According to ωB97M(2)//PBE0-D3(BJ), the gas-phase reaction InH2Et → InHEt + H (remark: not checked against measurements) has a BDE_298 of 298.3 kJ/mol.
At the PBE0-D3(BJ) level, the gas-phase reaction B(vinyl)Cl2 → BCl2 + vinyl (remark: not checked against measurements) shows a BDE_298 of 473.8 kJ/mol and a reaction entropy change at 298 K, 1 bar of 177 J/(mol K).
According to ωB97M-V//PBE0-D3(BJ), the gas-phase reaction InF(OH)2 → InF(OH) + OH (remark: not checked against measurements) has a BDE_298 of 341.6 kJ/mol, a reaction Gibbs energy, ΔrG, at T = 298 K and p = 1 bar of 295 kJ/mol, a reaction Gibbs energy, ΔrG, at T = 500 K and p = 1 bar of 263 kJ/mol and a reaction Gibbs energy, ΔrG, at T = 700 K and p = 1 bar of 231 kJ/mol.
According to ωB97M(2)//PBE0-D3(BJ), the gas-phase reaction TeCl(NiPr2) → TeCl + NiPr2 (remark: not checked against measurements; spin-orbit coupling is treated only roughly) has a BDE_298 of 204.8 kJ/mol.
According to PBE0-D3(BJ), the gas-phase reaction Hf(NH2)4 → Hf(NH2)3 + NH2 (remark: not checked against measurements) has a BDE_298 of 424.6 kJ/mol and a reaction entropy change at 298 K, 1 bar of 155 J/(mol K).
According to ωB97M(2)//PBE0-D3(BJ), the gas-phase reaction AsH2(hmds) → AsH2 + hmds (hmds: bis(trimethylsilyl)amido) (remark: not checked against measurements) has a BDE_298 of 296.3 kJ/mol.
At the ωB97M(2)//PBE0-D3(BJ) level, the gas-phase reaction GaMe2(hmds) → GaMe2 + hmds (hmds: bis(trimethylsilyl)amido) (remark: not checked against measurements) shows a BDE_298 of 413.6 kJ/mol.
At the CCSD(T)//PBE0-D3(BJ) level, the gas-phase reaction CoCp(chd) → CoCp + chd (chd: 1,3-cyclohexadiene) (remark: not checked against measurements; a large T1 diagnostic; the program warned about an electronic state) shows a BDE_298 of 330.1 kJ/mol.
According to PBE0-D3(BJ), the gas-phase reaction GaHF2 → GaF2 + H (remark: not checked against measurements) has a BDE_298 of 321.7 kJ/mol and a reaction entropy change at 298 K, 1 bar of 116 J/(mol K).
At the PBE0-D3(BJ) level, the gas-phase reaction MoO2(acac)2 → MoO(acac)2 + O (acac: acetylacetonato) (remark: not checked against measurements; a ground state's spin is unsure) shows a BDE_298 of 511.2 kJ/mol and a reaction entropy change at 298 K, 1 bar of 141 J/(mol K).
According to ωB97M(2)//PBE0-D3(BJ), the gas-phase reaction Bi(SiMe3)Cl2 → BiCl2 + SiMe3 (remark: not checked against measurements) has a BDE_298 of 231.6 kJ/mol.
According to ωB97M(2)//PBE0-D3(BJ), the gas-phase reaction Zn(OiPr)2 → Zn(OiPr) + OiPr (remark: not checked against measurements) has a BDE_298 of 364.7 kJ/mol.